a-InGaZnO<sub>4</sub> cooled at a rate of 3 × 10¹² K/s, O atom (bonded to 1 In, 1 Ga and 2 Zn; 3.50 Å from the defect) at interstitial H (charge +1; as a hydroxyl; nearest metals Zn at 2.4 Å, Zn at 2.5 Å, In at 2.6 Å, Ga at 2.9 Å and In at 3.0 Å) | r²SCAN (remark: not checked against measurements; a learned potential made the glass; includes a lasting rearrangement of the glass; without the cell's charged background, about 0.2 eV higher per unit of positive charge; with the core hole its sign may differ) | initial-state O 1s binding-energy shift (relative to its element's mean in the defect-free film) 0.25 eV | initial-state O 1s binding-energy shift (relative to the same atom without the defect) 0.08 eV